Calculated properties

formula & space group & method & remark & result \\
\hline
GaAl2PSb2 & #156 & mBJ & - & directionally averaged hole effective mass (harmonic mean) 0.213 m0 \\
GeS2O8 & #12 & MGGAC & doubtful & directionally averaged hole effective mass (harmonic mean) 5.231 m0 \\
InAl3As2Sb2 & #160 & r2SCAN & - & directionally averaged hole effective mass (harmonic mean) 0.199 m0 \\
ordered CdS0.2Se0.8 & #119 & LDA & - & directionally averaged hole effective mass (harmonic mean) 0.125 m0 \\
As2SSe2 & #166 & v2-sregTM & - & directionally averaged hole effective mass (harmonic mean) 0.255 m0 \\
Cd3SSeTe & Imm2 & LDA & - & directionally averaged hole effective mass (harmonic mean) 0.120 m0; isotropic shear modulus μ (Hill approximation) 16.17 GPa; Hill Young's modulus EH 44.14 GPa; isotropic Poisson ratio (VRH) 0.365; vL (polycrystal) 3.675 km s⁻¹ \\
PbZn4Se5 & #44 & LDA & - & directionally averaged hole effective mass (harmonic mean) 0.994 m0 \\
CaInAsO & #186 & LDA & - & directionally averaged hole effective mass (harmonic mean) 0.181 m0 \\
BeHg3S4 & #121 & PBEsol & - & directionally averaged hole effective mass (harmonic mean) 0.163 m0; isotropic shear modulus μ (Hill approximation) 23.01 GPa; Hill Young's modulus EH 62.04 GPa; stiffness matrix element C11 87.79 GPa; stiffness matrix element C12 58.91 GPa \\
Al6As5Sb & #156 & LDA & - & directionally averaged hole effective mass (harmonic mean) 0.275 m0 \\
HfSiC2 & P63mc & LDA & - & directionally averaged hole effective mass (harmonic mean) 0.349 m0 \\
ordered Mg0.5Zn0.5Se & #160 & optPBE-vdW & - & directionally averaged hole effective mass (harmonic mean) 0.321 m0; isotropic shear modulus μ (Hill approximation) 20.10 GPa; Hill Young's modulus EH 53.13 GPa; stiffness matrix element C11 81.76 GPa; stiffness matrix element C12 35.62 GPa \\
Zn6S5O & #6 & r2SCAN & - & directionally averaged hole effective mass (harmonic mean) 0.491 m0; highest phonon frequency at q = 0 for the cell used in the calculation 456.2 cm-1; mixing energy relative to ZnO and ZnS in the R3m structure 62.37 meV per atom \\
LiGaSi & #194 & r2SCAN & doubtful: the gap is so narrow that the bands may be inverted & directionally averaged hole effective mass (harmonic mean) 0.272 m0 \\
ordered SiTe0.5S1.5 & #5 & PBEsol & - & directionally averaged hole effective mass (harmonic mean) 1.251 m0; isotropic shear modulus μ (Hill approximation) 16.20 GPa; Hill Young's modulus EH 39.60 GPa; highest phonon frequency at q = 0 for the cell used in the calculation 518.7 cm-1; mixing energy relative to SiS2 and SiTe2 in the I-42d structure 26.71 meV per atom; isotropic Poisson ratio (VRH) 0.222 \\
PtS6F2 & #12 & optB88-vdW & - & directionally averaged hole effective mass (harmonic mean) 1.102 m0 \\
BaSnS2 & #11 & r2SCAN & - & directionally averaged hole effective mass (harmonic mean) 0.838 m0; isotropic shear modulus μ (Hill approximation) 14.91 GPa; Hill Young's modulus EH 39.18 GPa; isotropic Poisson ratio (VRH) 0.314; vL (polycrystal) 3.495 km s⁻¹ \\
In3Al2PAs4 & R3m & AM05 & - & directionally averaged hole effective mass (harmonic mean) 0.107 m0 \\
Al4P2AsSb & #38 & rSCAN & - & directionally averaged hole effective mass (harmonic mean) 0.273 m0 \\
CsNaGe2F6 & #6 & r2SCAN & doubtful & directionally averaged hole effective mass (harmonic mean) 1.935 m0 \\
KIn4I5 & #87 & r2SCAN+rVV10 & - & directionally averaged hole effective mass (harmonic mean) 0.442 m0 \\
Sr6SnGeO2 & #225 & HSE06 & doubtful: the gap is so narrow that the bands may be inverted & directionally averaged hole effective mass (harmonic mean) 0.051 m0 \\
Pb2SnS2Te & P3m1 & r2SCAN & - & directionally averaged hole effective mass (harmonic mean) 0.139 m0 \\
Al5P2As3 & I-4m2 & MGGAC & - & directionally averaged hole effective mass (harmonic mean) 0.372 m0 \\
ordered Sr0.25Ba0.75S & #123 & revTPSS & - & directionally averaged hole effective mass (harmonic mean) 0.589 m0 \\
Sr2CaWO6 & #12 & r2SCAN-L & doubtful & directionally averaged hole effective mass (harmonic mean) 3.375 m0 \\
ordered Sn0.75Ge0.25S2 & #1 & PBEsol & - & directionally averaged hole effective mass (harmonic mean) 0.739 m0; isotropic shear modulus μ (Hill approximation) 8.54 GPa; Hill Young's modulus EH 21.12 GPa; highest phonon frequency at q = 0 for the cell used in the calculation 393.1 cm-1; mixing energy relative to SnS2 and GeS2 in the P21 structure -7.456 meV per atom; isotropic Poisson ratio (VRH) 0.236 \\
BaCaSn2Te4 & #10 & mBEEF & - & directionally averaged hole effective mass (harmonic mean) 0.285 m0 \\
Ca2TaN3 & #15 & r2SCAN & - & directionally averaged hole effective mass (harmonic mean) 0.555 m0 \\
BaGaSb & #156 & r2SCAN & doubtful: the gap is so narrow that the bands may be inverted & directionally averaged hole effective mass (harmonic mean) 0.311 m0 \\
ordered PbS0.8Se0.2 & #139 & AM05 & doubtful: the gap is so narrow that the bands may be inverted & directionally averaged hole effective mass (harmonic mean) 0.113 m0 \\
GaAlNSb & #9 & r2SCAN & doubtful & directionally averaged hole effective mass (harmonic mean) 1.338 m0 \\